First-principles data

r²SCAN predicts that the (110) surface of ZrAuGa (space group F-43m) (4.4 Å film) has an average nearest-neighbor distance ⟨dNN⟩ of 2.700 Å, a slab thickness between the outermost nuclei of 2.768 Å and a smallest interatomic separation of 2.643 Å. PBEsol gives a (100)-oriented NiAl2 surface (space group #71) (4.7 Å thick film) an average nearest-neighbor distance ⟨dNN⟩ of 2.529 Å, a slab thickness between the outermost nuclei of 3.147 Å and a smallest interatomic separation of 2.435 Å. r²SCAN gives the (100) surface of Sr2Ca2SbBiO (space group I4mm) (11.9 Å film) an average nearest-neighbor distance ⟨dNN⟩ of 2.744 Å, a slab thickness between the outermost nuclei of 9.916 Å and a smallest interatomic separation of 2.317 Å. PBEsol predicts that a (10-10)-oriented GdAgSi surface (space group #189) (12.1 Å thick film) has an average nearest-neighbor distance ⟨dNN⟩ of 2.745 Å, a slab thickness between the outermost nuclei of 11.00 Å and a smallest interatomic separation of 2.649 Å. PBEsol predicts that a slab cut parallel to the (110) plane of Nb4VC5 (around 9 Å thick, {321} surface in the parent cubic setting, substitutional Mo on the outermost Nb sites) has an average nearest-neighbor distance ⟨dNN⟩ of 2.051 Å, a vertical distance between the top and bottom atoms of 7.839 Å and a nearest-neighbour separation between a substitutional atom and the host film of 1.945 Å. r²SCAN gives a (110)-oriented Y5Cu4Ga surface (space group #123) (4.9 Å thick film) an average nearest-neighbor distance ⟨dNN⟩ of 2.763 Å, a slab thickness between the outermost nuclei of 2.764 Å and a smallest interatomic separation of 2.717 Å. HSE06 predicts that a (100)-oriented LaBS3 surface (space group #11) (10.0 Å thick film) has an average nearest-neighbor distance ⟨dNN⟩ of 2.017 Å, a slab thickness between the outermost nuclei of 8.495 Å and a smallest interatomic separation of 1.790 Å. r²SCAN predicts that a (0001)-oriented hexagonal close-packed Sn surface (10.7 Å thick film) has an average nearest-neighbor distance ⟨dNN⟩ of 3.222 Å, a slab thickness between the outermost nuclei of 8.506 Å and a smallest interatomic separation of 3.222 Å. r²SCAN predicts that a (100)-oriented Nb2CoSi2 surface (space group #12) (8.4 Å thick film) has an average nearest-neighbor distance ⟨dNN⟩ of 2.406 Å, a slab thickness between the outermost nuclei of 7.939 Å and a smallest interatomic separation of 2.172 Å. r²SCAN predicts that a (100)-oriented BaRhPtIn2 surface (space group #129) (4.6 Å thick film) has an average nearest-neighbor distance ⟨dNN⟩ of 2.686 Å, a slab thickness between the outermost nuclei of 2.826 Å and a smallest interatomic separation of 2.621 Å. PBEsol gives a (001)-oriented PtGeSb surface (space group #14) (11.7 Å thick film) an average nearest-neighbor distance ⟨dNN⟩ of 2.499 Å, a slab thickness between the outermost nuclei of 9.795 Å and a smallest interatomic separation of 2.413 Å. r²SCAN gives the (10-10) surface of Zr2CoGa3 (space group P63/mmc) (13.5 Å film) an average nearest-neighbor distance ⟨dNN⟩ of 2.660 Å, a slab thickness between the outermost nuclei of 12.33 Å and a smallest interatomic separation of 2.499 Å.